interstitial Cl in amorphous In-Ga-Zn oxide (In:Ga:Zn = 1:2:1) (charge -1, as a chloride ion, with Cl bonded to In at 2.57 Å, In at 2.82 Å) was studied in r²SCAN (remark: a learned potential made the glass), where its highest harmonic vibrational frequency of the defect atoms (host fixed) equals 244 cm^-1 and its QTAIM charge of that Cl atom equals -0.68 e. gaseous VMe2⁻ (quintet, anion of: dimethylvanadium) was studied in ωB97X-D3(BJ), where its energy of zero-point vibrations equals 1.794 eV. Ba on Hf's site next to interstitial H in monoclinic HfO2 (space group P21/c) (charge -1, C1 symmetry, local vibrational mode: the highest of 2, mainly a stretch of O-H) was studied in r²SCAN, where its fraction of the mode's kinetic energy localized on the defect's H atom equals 0.94 and its fractional contribution to the kinetic energy of the mode from one oxygen atom located 0.97 Å from the defect hydrogen equals 0.06. Within r2SCAN+rVV10, the reaction P-O + H2O → P-OH + H-O of one molecule with one P-O bond in B- and P-doped silica glass with B:P:Si = 3:2:14 (simulated as Si₂₈B₆P₄O₇₅) (after reaction at one typical site with bond length 1.56 Å, attacked P bound to 4 O, leaving O bound to 1 P and 1 Si with a bond angle of 151°) (remark: the glass is a bond-switching model) is found to have a separation between the P under attack and the departing O of 3.55 Å, an internuclear distance r between the attacked phosphorus and the oxygen of the attacking molecule of 1.57 Å, an O(molecule)–H(transferred) distance of 3.97 Å and a distance d(O–H) between the leaving and transferred atoms of 0.99 Å. HMe-amd adsorbed on Si-terminated IrSi(011) (axes b < a < c) (HMe-amd: N,N'-dimethylacetamidine) was studied in detailed balance with unit sticking on RPBE//rev-vdW-DF2 (remark: the same calculation in rev-vdW-DF2 missed its lab check on binding energies), where its log10 k_des (s⁻¹) at 200 °C equals 6.6, its log10 k_des (s⁻¹) at 300 °C equals 8.6 and its log10 k_des (s⁻¹) at 400 °C equals 9.9. the gas-phase ligand exchange CuCl + AlH(CH3)2 → CuH + Al(CH3)2Cl was studied in transition-state theory with Eckart tunneling on CCSD(T)//ωB97X-D3(BJ) (remark: not checked against measurements; in ωB97M-V at 300 °C it's limited by collisions, so only an upper bound; overstated, as the saddle lies below the reactants; the pair may be trapped as a complex; its basis overbinds saddles with such heavy atoms, so the barrier is probably too low), where its log10 k at 100 °C (high-pressure limit, k in cm³ molecule⁻¹ s⁻¹) equals -9.4, its log10 k at 200 °C (high-pressure limit, k in cm³ molecule⁻¹ s⁻¹) equals -9.4, its log10 k at 300 °C (high-pressure limit, k in cm³ molecule⁻¹ s⁻¹) equals -9.3 and its log10 k at 400 °C (high-pressure limit, k in cm³ molecule⁻¹ s⁻¹) equals -9.3. the aqueous cleavage of the Si-H bond of Si(OSiH3)3-H (a cluster model of silicon's native oxide) by water (helped by ethylenediamine) (3 further explicit waters, etchant at 1 mol/L, associative path) was studied in r2SCAN-D4/SMD//B3LYP-D4 (remark: this method missed its lab check), where its largest free energy barrier at 25 °C measured from the reactants or any preceding minimum equals 45.4 kJ mol⁻¹ and its log10 of the reaction rate per bond in 1/s from the Eyring equation at 25 °C with 1 M etchant equals 4.8. A freestanding 0.46 nm thick membrane with (111) surface orientation, made of Al (space group No. 225) (2-layer slab) was studied in RPBE on rescaled r2SCAN geometries (remark: this method missed its lab check on elements' work functions), where its work function Φ equals 4.11 eV. Within ωB97M-V without VV10//ωB97X-D3(BJ), gaseous CuF2 (name: copper difluoride) (remark: not checked against measurements) is found to have a mean static electronic polarisability of 3.23 Å3. (Ga, Ta) co-doped SrHfO₃ perovskite (1 Ga and 1 Ta on Hf sites per 8 f.u.) (zero-stress geometry in P1̄, lowest-energy atomic arrangement found, axes chosen so that a_pc ≤ b_pc ≤ c_pc) was studied in PBEsol on r2SCAN+rVV10 geometries (remark: this method missed its lab check), where its ion-clamped dielectric constant in the a direction equals 4.50, its ε_∞ along b equals 4.51 and its high-frequency relative permittivity parallel to the c axis equals 4.49. regular Si-O bonding site near the all-amorphous interface of La₂O₃ on SiO₂ (2.7 Å into the amorphous SiO2 from interface 1, total charge 0, reaction: Si-O + H2 → Si-H + H-O) was studied in HSE06 + transition-state theory with a kT/h prefactor (remark: one path at one site in one model; may include a change elsewhere in the stack; not checked against measurements), where its log10 k_f (k_f in s⁻¹, ZPE-corrected) at 125 °C equals -10.2, its log10 k_f (k_f in s⁻¹, ZPE-corrected) at 400 °C equals -0.5, its log10 of the backward rate constant in s⁻¹, including ZPE correction, at 125 °C equals -8.9 and its log10 of the backward rate constant in s⁻¹, including ZPE correction, at 400 °C equals 0.3. Co replacing Si in zincblende GeSi was studied in r²SCAN, where its number of unpaired electrons (q = +1) equals 0.0, its number of unpaired electrons (q = 0) equals 1, its number of unpaired electrons (q = -1) equals 2, its m_loc(Co), q = 0, PAW-sphere projection equals 1.22 Bohr magnetons and its m_loc(Co), q = -1, PAW-sphere projection equals 1.60 Bohr magnetons. the reactant complex of the gas-phase reaction Si(CH3)3(NHSi(CH3)3) + Si(OH)3(Si(OH)3) → Si(CH3)3(Si(OH)3) + Si(CH3)3(NHSi(OH)3) (singlet; second reactant: a molecular model of an oxygen vacancy, which is an Si-Si bond; surface modeled: silica) was studied in ωB97X-D3(BJ), where its relative entropy at 298 K and 1 bar (vs. separated reactants) equals -190.0 J/(mol K) and its q_Hirshfeld (first reactant fragment) equals 0.04 e. Within PBE0-D3(BJ)//ωB97X-D3(BJ), dissociative electron attachment to gas-phase Si(O)HBr yielding Br⁻ and Si(O)H (remark: not checked against measurements) is found to have a thermochemical threshold at 0 K of 0.46 eV. Al in place of one Zr atom 4.6 Å below the Si-terminated ZrSi2(021) surface (axes c < a < b) was studied in RPBE on rescaled rev-vdW-DF2 geometries (remark: the same calculation in rev-vdW-DF2 missed its lab check on pure metals; metastable, as a structure with a displaced host atom lies lower), where its substitutional formation energy E_form (Al supplied by solid aluminum, Zr removed to solid zirconium) equals 3.72 eV. the dissociative attachment of a free electron to IrOBr₂ (gas phase, products IrBr₂⁻ and O) was studied in CCSD(T)//ωB97X-D3(BJ) (remark: not checked against measurements; some of this molecule's thresholds have a large triples correction; includes a large, rough spin-orbit shift), where its thermochemical threshold at 0 K equals 1.19 eV. Within ωB97M-V//r2SCAN+rVV10, bis(acetylacetonato)dicarbonylruthenium adsorbed on β-Si₃N₄(0001) with surface group densities of 6.0 nm⁻² (OH) and 6.0 nm⁻² (NH) (A = 1.50 nm² per cell) (remark: not checked against measurements; the slab has a lower form) is found to have a molecular adsorption energy (negative if bound) of -0.97 eV. A C atom (in C9H24HfN3; bonded to 2 H, N and C; one of 3 alike) of the adsorbed product of the step O-H* + Hf(NEtMe)4 → O-Hf(NEtMe)3* + HNEtMe on surface-hydroxylated (0001) α-Al₂O₃ (areal density of bridging OH = 15.3 nm⁻²) (surface coverage 0.73 nm⁻²) was studied in PBEsol ΔSCF on r2SCAN+rVV10 geometries (remark: not checked against measurements; the product may have lower forms), where its C 1s chemical shift referenced to the carbon atom bonded to 2 H, N and C in the free tetrakis(ethylmethylamido)hafnium molecule equals -1.54 eV. Within HSE06, Ge₅Ir₃La₂ (space group No. 72) (geometry optimized at the r²SCAN level, axis convention c < a < b) is found to have an areal ballistic conductance for transport normal to the (111) plane of 0.229 ×10¹⁵ S/m². An ordered monolayer of the phosphonic acid C11H23O3P (R-PO(OH)2 → RPO3H* + ½ H2, R = undec-10-enyl) on bare Co(0001) substrate (packing density 4.76 molecules/nm², 1 per supercell) was studied in optB88-vdW on rev-vdW-DF2 geometries (remark: not checked against measurements), where its grafting energy per molecule from the vapour onto the ungrafted surface (favourable when negative) equals -2.97 eV. gaseous RuCl2Br2 (name: dibromodichlororuthenium) was studied in ωB97X-D3(BJ), where its net atomic charge of ruthenium in the Hirshfeld scheme equals 0.45 e, its Hirshfeld charge on each Cl atom equals -0.13 e and its Hirshfeld charge on each Br atom equals -0.09 e. Si–O bond cleavage in SiF₃-OGe(OH)₃ (a cluster model of SiGe oxide) by HF and H₃O⁺ in aqueous solution (3 additional explicit water molecules, 1 M preassociated etchant, associative pathway) was studied in r2SCAN-D4/SMD//B3LYP-D4 (remark: this method missed its lab check; in ωB97M-V/SMD it lies below a neighboring minimum, so is no barrier from that side), where its ΔG(TS3, H transfer) vs. separated reactants at 25 °C equals 15.9 kJ mol⁻¹. Within PBE0-D3(BJ)//ωB97X-D3(BJ), the gas-phase dissociative electron attachment e⁻ + SiH2(iPr) → SiH2⁻ + iPr (remark: not checked against measurements) is found to have a thermochemical threshold at 0 K of 1.30 eV. The reaction Si2H6(g) → SiH3* + SiH3* (dissociative adsorption) at the two atoms of one dimer (bare Si and bare Si) on otherwise chlorine-covered silicon (001)-(2×1) surface (A = 2.36 nm² per surface cell) was studied in r2SCAN+rVV10, where its ZPE(TS) − ZPE(adsorbed state) equals 0.03 eV, its ZPE contribution to the saddle-point energy relative to the separated reactants equals 0.04 eV, its ZPE(adsorbed state before reaction) − ZPE(separated reactants) equals 0.02 eV and its ΔE_ZPE of the product state, referenced to the separated reactants equals 0.08 eV.